Simulation summary

| crystal | functional | result |
|---|---|---|
| Cu(110)/AlGaN2(100) [wurtzite (11-20)] interface, lattice match 3 | r²SCAN+rVV10 | shortest distance across the interface 1.98 angstrom; interface dipole -0.132 eV |
| SnO2(100)/Sc2O3(100) interface | r²SCAN+rVV10 | work of separation W_sep 1.28 J m-2; shortest distance across the interface 1.97 angstrom; interface dipole 0.523 eV |